According to HSE06 on r2SCAN geometries, an O atom (bonded to 2 In, 1 Ga and 1 Zn; 2.98 Å from the defect) at interstitial H (charge -1; as a hydroxyl; nearest metals Ga at 2.3 Å, In at 2.6 Å, In at 2.7 Å, Ga at 2.7 Å and In at 2.9 Å) in amorphous 2:2:1 indium-gallium-zinc oxide (remark: such values missed their lab check; a learned potential made the glass; the structure isn't a minimum in HSE06; metals trap two of the electrons, and in HSE06 such forms are almost never as stable as charge +1) has a C_Q (e²qQ/h) of ¹⁷O of -2.13 MHz.
According to B2GP-PLYP-D3(BJ)//ωB97X-D3(BJ), the gas-phase dissociative ionization e⁻ + FeCp → Fe⁺ + Cp + 2 e⁻ (remark: not checked against measurements; a ground state's spin is unsure) has an Eth (thermochemical, 0 K) of 10.25 eV.
According to r2SCAN+rVV10, one Cr atom on free-standing monolayer 1H-MoS2 with a 21.8° tilt boundary of pentagons and heptagons, with Mo-Mo bonds (where it lands) (remark: this method missed its lab check) has an absolute out-of-plane displacement from the sheet mid-plane of 1.75 Å.
According to r2SCAN+rVV10, Ga on B's site in free-standing monolayer h-BN (remark: such values missed their lab check) has a (0/−) CTL above the VBM of 3.77 eV and a position of the 0/-1 defect transition level relative to E_vac of -2.27 eV.
According to LDA + Kubo-Greenwood on PBEsol geometries, antisite disorder in IrAl (Pm-3m) (long-range order parameter 0.75, where 1 is ordered and 0 random, atoms at rest, averaged over directions) (remark: not checked against measurements; spin-orbit coupling, which is left out, would probably raise it; a cell changed shape, which a film might not allow) has a residual resistivity ρ0 of 213 μΩ·cm.
According to r2SCAN+rVV10 on rescaled rev-vdW-DF2 geometries, Ta in place of one Al atom in the top plane of the Al/Ni-terminated NiAl(110) surface (remark: the same calculation in rev-vdW-DF2 missed its lab check on pure metals) has a substitution energy E_sub (Ta on the Al site, elemental solid reference states) of 1.48 eV and a segregation energy relative to the equivalent site 4.2 Å below the surface (negative if this site is favored) of 0.01 eV.
According to r2SCAN+rVV10, (cyclopentadienyl)tris(dimethylamido)hafnium adsorbed on SiOCH model surface of methylated a-SiO₂ (2.8 Si-CH₃/nm², 1.4 OH/nm²) (1.45 nm² supercell) (remark: one patch of a glass that a learned potential made; the slab may have a lower form) has a minimum N(molecule)–H(surface) distance of 1.60 Å, an adsorption-induced elongation of the molecule's longest-stretched Hf-N bond of 3 % and a Q_Bader(adsorbate) of 0.10 e.
According to RPBE, the coincidence interface of Ir(111) with Ta-terminated WC-type TaN(0001) (16:13 supercell match, relative rotation 13.9°, with the strain (2.7% and 2.7%) applied to TaN) (remark: the same calculation in r2SCAN missed its lab check; an idealized interface; its electronic or magnetic state is unsure) has a thermodynamic work of adhesion of 5.28 J/m^2.
At the B2GP-PLYP-D3(BJ)//ωB97X-D3(BJ) level, gaseous Ru(Me-amd) (name: (N,N'-dimethylacetamidinato)ruthenium) (remark: not checked against measurements; a ground state's spin is unsure; not a one-electron transition, so may not be a spectrum's first strong band) shows a vertical ionization potential of 6.34 eV.
At the r2SCAN meta-GGA level, the Ge_{Zr}–Oᵢ center in monoclinic ZrO₂ (0 charge state, on the oxygen site with 4 zirconium neighbors between 2.15 and 2.27 Å) (remark: such values missed their lab check) shows an initial-state shift in O 1s core-electron binding energy (ΔCEBE) from its perfect-crystal value, for a single atom 1.0 Å from the defect center of 2.80 eV, an initial-state shift in O 1s core-electron binding energy (ΔCEBE) from its perfect-crystal value, for a single atom 1.9 Å from the defect center of 1.60 eV, an O 1s binding energy shift from the defect-free crystal in the initial-state approximation, for one atom 2.2 Å from the defect centre (lower value of 2 site types at this distance) of 0.25 eV, an initial-state ΔEB(O 1s) w.r.t. perfect crystal (avg. of 2 atoms at r = 2.2 Å from defect center, higher-valued of 2 site types at this r) of 0.38 eV, an initial-state shift in O 1s core-electron binding energy (ΔCEBE) from its perfect-crystal value, for a single atom 2.4 Å from the defect center of -0.24 eV and an initial-state shift in O 1s core-electron binding energy (ΔCEBE) from its perfect-crystal value, for a single atom 2.5 Å from the defect center of -0.63 eV.
According to transition-state theory with Eckart tunneling on ωB97M-V//ωB97X-D3(BJ), the gas-phase abstraction Ir(acac)(cod) + H → Ir(cyclo[CH2CH2CHCHCH2CHCHCH])(acac) + H2 (acac: acetylacetonate, cod: 1,5-cyclooctadiene) (remark: not checked against measurements) has a log₁₀ of the rate coefficient in cm³ molecule⁻¹ s⁻¹ at 100 °C in the high-pressure limit of -13.0, a log₁₀ of the rate coefficient in cm³ molecule⁻¹ s⁻¹ at 200 °C in the high-pressure limit of -12.5, a log₁₀ of the rate coefficient in cm³ molecule⁻¹ s⁻¹ at 300 °C in the high-pressure limit of -12.2 and a log₁₀ of the rate coefficient in cm³ molecule⁻¹ s⁻¹ at 400 °C in the high-pressure limit of -11.9.
According to HSE06 hybrid DFT, w-ZnO:Sr with Sr at 25% of cation sites (cell and ions relaxed to zero stress, one Zn₃₆Sr₁₂O₄₈ SQS cell, single ferroelectric domain) (remark: the same calculation in r2SCAN+rVV10 missed its lab check) has an effective piezoelectric coefficient d33,f of a clamped film along c of 8.96 pm/V.
According to r2SCAN+rVV10, BCl₃ adsorbed on the clean β-Si₃N₄(0001) surface (adsorbed as the whole molecule, 0.67 per square nanometre) (remark: the surface is metastable, as it has a lower form; at best metastable, as a reacted form is lower in r2SCAN+rVV10) has an E_def(surface) of 0.69 eV, a deformation energy of the adsorbate of 1.24 eV, an interaction energy (E_int) of the distorted fragments, adsorbate and surface of -3.74 eV, a nonlocal vdW term of the adsorption energy of -0.40 eV, a ΔZPE_ads of 0.04 eV and a highest adsorbate harmonic frequency of 1009 1/cm.
According to ωB97M(2)//PBE0-D3(BJ), the gas-phase reaction V(NMe2)4 + NH3 → V(NH2)(NMe2)3 + HNMe2 (remark: not checked against measurements; the barrier from the reactants' complex may be much higher) has an enthalpy of activation, ΔH‡, at T = 298 K for a single step, with separated reactants as the zero of enthalpy of 64.0 kJ mol⁻¹.
At the rev-vdW-DF2 on r2SCAN+rVV10 geometries level, one NH3 molecule in amorphous Si₄₀C₄₄H₆₀ (SiC:H, [H] = 42 at.%) (one cell, at the bottleneck, ring composition Si9C9, d(center–nearest atom, pristine glass) = 1.63 Å, contact d_min = 1.81 Å (H···H)) (remark: not checked against measurements; the glass is a bond-switching model) shows an activation energy of permeability (peak of the lowest-barrier path across the glass, gas-phase reference) of 1.32 eV and an overall diffusion barrier along the optimal minimum-energy path (MEP) through the glass, referenced to the lowest-energy site of 1.82 eV.
According to ωB97X-D3(BJ), gaseous InHBr2 (name: dibromohydridoindium) has a harmonic vibrational wavenumber (mode 1 of 6, in increasing order) of 71 1/cm, a harmonic vibrational wavenumber (mode 2 of 6, in increasing order) of 262 1/cm, a harmonic vibrational wavenumber (mode 3 of 6, in increasing order) of 284 1/cm, a harmonic vibrational wavenumber (mode 4 of 6, in increasing order) of 381 1/cm, a harmonic vibrational wavenumber (mode 5 of 6, in increasing order) of 477 1/cm and a harmonic vibrational wavenumber (mode 6 of 6, in increasing order) of 1941 1/cm.
At the HSE06 hybrid DFT level, an O vacancy (charge +1; the missing O was bonded to 3 Ga; nearest metals Ga at 1.9 Å, Ga at 1.9 Å, Ga at 2.1 Å, Ga at 3.5 Å and Ga at 3.6 Å) in amorphous 1:3:2 indium-gallium-zinc oxide (remark: not checked against measurements; a learned potential made the glass) shows a ΔE vs. the mean of the q+1 and q−1 charge states (state q never stable if ΔE > 0) of 0.98 eV.
According to r2SCAN+rVV10, Au substitutional at the W site of freestanding single-layer 2H-WS₂ (remark: such values missed their lab check) has a (+/0) CTL above the VBM of 0.40 eV, a (+/0) CTL below the CBM of 1.58 eV, a position of the +1/0 defect transition level relative to E_vac of -5.56 eV, a (0/−) CTL above the VBM of 1.37 eV, a (0/−) CTL below the CBM of 0.60 eV and a position of the 0/-1 defect transition level relative to E_vac of -4.58 eV.
At the PBE0-D3(BJ)/SMD//B3LYP-D4 with no outer waters level, the aqueous conversion of [RuF2(OH)4]²⁻ (octahedral, triplet) to [RuF2(OH)4]²⁻ (octahedral, singlet) (remark: not checked against measurements) shows a standard Gibbs energy change (ΔG°, 25 °C) of 76.4 kJ mol⁻¹.
At the RPBE//rev-vdW-DF2 level, the surface reaction MoO₂(HCl)N(ads) → MoO₂N(ads) + HCl(ads) on Mo/N-terminated β-Mo₂N(001) (remark: only an estimate, as no saddle converged; further bonds break past the saddle; the top lies below the separated reactants or products) shows an ETS − EIS, with the adsorbed reactant as initial state of -0.02 eV.
According to r2SCAN meta-GGA, V_{Pd} in PdAl (P2₁3, cubic) has a defect relaxation volume (128-site supercell) of -3.9 Å³.
According to transition-state theory on r2SCAN+rVV10, the reaction MoCl4* → MoCl3* + Cl* (further dissociation; following MoCl5 → MoCl4* + Cl*; the grafted Mo is bonded to one Ru of the surface) on pristine Ru(0001) surface (1.01 nm² surface cell) (remark: not checked against measurements) has a log10(k/s⁻¹) at 100 °C of 9.7, a log10(k/s⁻¹) at 200 °C of 10.4, a log10(k/s⁻¹) at 300 °C of 10.8 and a log10(k/s⁻¹) at 400 °C of 11.1.
At the PBEsol + Boltzmann transport with a constant mean free path level, CaNiIn₄ (Cmcm, orthorhombic) (r²SCAN geometry, a < c < b setting) (remark: the same calculation in r2SCAN missed its lab check) shows a Hall carrier density at 295 K from the absolute value of the average Hall coefficient of 3.84 ×10²² cm⁻³ and a μH/λ at 295 K (mean free path λ in nm) of 1.03 cm² V⁻¹ s⁻¹.
At the optB88-vdW//r2SCAN+rVV10 level, the reaction N-H* + Hf(NMe2)4 → N-Hf(NMe2)3* + HNMe2 (Hf(NMe2)4 = tetrakis(dimethylamido)hafnium) on AlN(0001) fully covered by NH₂ and NH₃ in a 3:1 ratio, one per top Al site (1.00 nm² supercell) (remark: not checked against measurements; includes a surface proton's move; the gaseous product is hardly bound there; the polar slab has an unscreened field) shows a reaction energy to the adsorbed products, relative to the separated reactants of -0.25 eV.
According to r2SCAN meta-GGA, w-GaN:Y with Y at 41.7% of cation sites (cell and ions relaxed to zero stress, one Ga₂₈Y₂₀N₄₈ SQS cell, single ferroelectric domain) (remark: the same calculation in r2SCAN+rVV10 missed its lab check) has a d33 of 23.2 pm/V, a d31 of -10.0 pm/V, a d15 of -5.9 pm/V and an effective piezoelectric coefficient d33,f of a clamped film along c of 10.78 pm/V.
According to transition-state theory on r2SCAN+rVV10, the reaction MoCl5 → MoCl4* + Cl* at a full inhibitor layer of acetone (bound by acetone → C3H5O* + ½ H2; 4.6 per nm²), less one molecule per cell, on pristine Mo(110) (1.54 nm² periodic slab, gas held at 10 Pa) (remark: not checked against measurements; from a constrained structure, not a true saddle; other bonds change too; the inhibitors move aside, over an unknown barrier; with estimated vibrations) has an Ea(from adsorbed state, 400 °C) in the Arrhenius rate law of 1.17 eV, a base-10 logarithm of the Arrhenius A factor for reaction from the adsorbed precursor state in s⁻¹ at 400 °C of 13.2, a log10(k/s⁻¹) from the adsorbed state at 400 °C of 4.4, a log10 kr (reverse reaction, kr in s⁻¹) at 400 °C of 8.3 and a log10 of the forward rate per site in s⁻¹ at 400 °C, ignoring the reverse reaction of 3.9.
At the transition-state theory on PBE0-D3(BJ) level, the gas-phase reaction Ni(dmap)2 + H2O → Ni(OH)(dmap) + Hdmap (dmap: 1-dimethylamino-2-propoxo) (remark: not checked against measurements; the saddle lies below the separated products; a ground state's spin is unsure; the products need a change of spin; the barrier from the reactants' complex may be much higher) shows a log10(k_obs/s⁻¹) under pseudo-first-order conditions, 100 Pa co-reactant, 200 °C of -0.3, a log10(k_obs/s⁻¹) under pseudo-first-order conditions, 100 Pa co-reactant, 300 °C of 0.2 and a log10(k_obs/s⁻¹) under pseudo-first-order conditions, 100 Pa co-reactant, 400 °C of 0.6.
At the binary-encounter-Bethe (BEB) theory on Hartree-Fock orbitals with an ωB97M-V threshold level, gaseous YMe2(OH) (name: hydroxodimethylyttrium) (remark: not checked against measurements; Hartree-Fock's electronic state may differ from DFT's) shows a maximum total ionisation cross section by electron impact of 13.0 Å² and an electron energy at the ionization cross section maximum of 72 eV.
According to r2SCAN+rVV10, the reaction O-H* + MoCl5 → O-MoCl4* + HCl at a full inhibitor layer of aniline (bound by aniline + OH* → C6H6N* + H2O; 4.2 per nm²) on amorphous HfO₂ with 6.7 OH/nm² (1.19 nm² supercell) (remark: one patch of a glass that a learned potential made) has a reacting H···Cl separation at the transition state of 1.35 Å, a reacting Mo···O separation at the transition state of 1.97 Å, a reacting O···H separation at the transition state of 1.61 Å and a reacting Mo···Cl separation at the transition state of 2.86 Å.
According to HSE06 on r2SCAN geometries, an O atom (bonded to 3 In and 1 Ga; 3.97 Å from the defect) at an O vacancy holding one H (charge -1; as H on metal; the missing O was bonded to 1 In and 2 Ga; nearest metals Ga at 1.9 Å, In at 2.0 Å, Ga at 2.4 Å, Ga at 3.4 Å and Ga at 3.6 Å) in amorphous InGaO_x (In/Ga = 1/5) (remark: such values missed their lab check; a learned potential made the glass; metals trap two of the electrons, and in HSE06 such forms are almost never as stable as charge +1) has a C_Q (e²qQ/h) of ¹⁷O of 2.46 MHz.
According to PBEsol + transition-state theory with r2SCAN vibrations, CuAl (C2/m, monoclinic) (0.2 at.% Cu-rich, unit cell with β = 125°) (remark: the same calculation in r2SCAN missed its lab check on diffusion in compounds; leaves out a mechanism that could be faster; a lower path may exist) has an activation energy for net-transport (non-tracer) diffusion of whole formula units along the c axis at 300 °C of 1.78 eV, a log10 of the mass-transport (not tracer) diffusion coefficient of whole formula units in cm²/s at 100 °C along the c axis of -25.8, a log10 of the mass-transport (not tracer) diffusion coefficient of whole formula units in cm²/s at 300 °C along the c axis of -17.2 and a log10 of the mass-transport (not tracer) diffusion coefficient of whole formula units in cm²/s at 400 °C along the c axis of -14.8.
At the a collision-limit estimate on r2SCAN-D4//PBE0-D3(BJ) level, the gas-phase reaction MgCp(OEt) → MgCp + OEt (remark: not checked against measurements) shows a log10(k∞,max/s⁻¹) at 200 °C of -22.4, a log10(k∞,max/s⁻¹) at 300 °C of -15.3 and a log10(k∞,max/s⁻¹) at 400 °C of -10.2.